compound, symmetry, case, functional, remark, site spin magnetisation (Voronoi-cell integration) [electrons]
ferroelectric orthorhombic HfO2, -, "La-Si pair (La_Hf–Si_Hf), charge 0, spin 1/2, about C1 symmetry, nucleus: Si with 4 O at 1.66 to 1.70 Å, part of the defect, 3.01 Å from the atom with the most spin", DD-PBE0 on HSE06 geometries, "a lower, rearranged state exists; the electron may be partly the host's own", -0.002
4H-SiC, P63mc, "B on C's site next to Ge on Si's site, 4H polytype, charge 0, spin 1/2, on the hexagonal site of Si and the quasi-cubic site of C, about C1 symmetry, nucleus: Si with 3 C at 1.89 to 1.90 Å and 1 B at 1.91 Å, 1.91 Å from the atom with the most spin, mean of 2 alike", r2SCAN on HSE06 geometries, -, 0.000